Task: estimate the LAK ΔSCF on r²SCAN geometries result for a Zn atom (with a share of the trapped electrons; neighbours O at 1.97, 2.08 and 2.19 Å; nearest metal Ga at 2.56 Å; 1.3 Å from the defect) at an O vacancy (charge 0; the missing O was bonded to 1 Ga and 2 Zn; nearest metals Zn at 1.3 Å, Ga at 1.6 Å, Ga at 2.8 Å, Zn at 2.9 Å and Zn at 3.4 Å) in amorphous In-Ga-Zn-O (In:Ga:Zn = 1:3:6) (remark: not checked against measurements; a learned potential made the glass).
Answer: ΔE$_B$(Zn 2p) with respect to the pristine-film Zn average 0.04 eV

Task: estimate the HSE06 ΔSCF on r²SCAN geometries result for a Zn atom (neighbours O at 1.91, 1.92 and 2.02 Å; H at 1.74 Å; nearest metal In at 3.12 Å; 1.74 Å from the defect) at an O vacancy with one H 3.8 Å away (charge -1; as H on metal; the missing O was bonded to 3 In and 1 Zn; the metals nearest to the vacant site are Zn at 1.8 Å, In at 1.8 Å, In at 2.2 Å, Zn at 2.9 Å and In at 3.2 Å) in amorphous In-Zn oxide (In:Zn = 2:1) (remark: not checked against measurements; a learned potential made the glass; it may ionize in a larger cell; metals trap two of the electrons, and in HSE06 such forms are almost never as stable as charge +1; without the cell's charged background, about 0.2 eV higher per unit of positive charge).
Answer: ΔE$_B$(Zn 2p) with respect to the pristine-film Zn average 0.27 eV

Task: estimate the LAK ΔSCF on r²SCAN geometries result for a Zn atom (neighbours O at 1.93, 2.00, 2.01 and 2.05 Å; nearest metal Zn at 3.02 Å) in amorphous In-Zn-O with In:Zn = 1:1 (defect-free, melt-quenched sample 6) (remark: not checked against measurements; a learned potential made the glass).
Answer: ΔE$_B$(Zn 2p) with respect to the pristine-film Zn average 0.22 eV

Q: What does LAK ΔSCF on r²SCAN geometries give for a Zn atom (neighbours O at 1.83, 1.85 and 1.94 Å; nearest metal Zn at 2.86 Å; 2.7 Å from the defect) at an O vacancy (charge +2; the missing O was bonded to 1 Ga and 3 Zn; nearest metals Zn at 2.3 Å, Zn at 2.4 Å, Zn at 2.7 Å, Ga at 3.0 Å and Ga at 3.5 Å) in amorphous Ga-Zn-O with Ga:Zn = 1:2 (remark: not checked against measurements; a learned potential made the glass; without the cell's charged background, about 0.2 eV higher per unit of positive charge)?
A: The ΔE$_B$(Zn 2p) with respect to the pristine-film Zn average is 0.81 eV.